Computed values

[r²SCAN] Na2Ge2Se5 (space group P21/c): formation energy = -0.7 eV per atom
[MACE-MPA-0 (machine-learned potential)] BaCu2S4 (space group I41/a): formation energy = -0.6 eV per atom
[r²SCAN] V4CrIr5 (space group P4/mmm): formation energy = -0.5 eV per atom
[r²SCAN] ordered Hg0.6Zn0.4Se (space group R3m): formation energy = -0.4 eV per atom
[MACE-MPA-0 (machine-learned potential)] V3PdN (space group Pm-3m): formation energy = -0.6 eV per atom
[rev-vdW-DF2] ordered SnZnTe0.75Se1.25 (space group Cmm2), Cmm2 order with 58% unlike pairs: formation energy = -0.4 eV per atom
[SevenNet-0 (machine-learned potential)] La3Zn2Cd4 (space group C2/m): formation energy = -0.4 eV per atom
[SCAN+rVV10] LiTePSe (space group R3m): formation energy = -0.2 eV per atom